DFT results

Task: estimate the PET-OMat-S (machine-learned potential) result for V9Nb4 (R-3m, rhombohedral).
Answer: compression modulus 165 GPa

Task: estimate the hybrid DFT (HSE06) result for Sc3UCo6Ge2 (P3m1) (+3% biaxial strain in the (0001) plane).
Answer: mean atomic volume 14.4 Å³/atom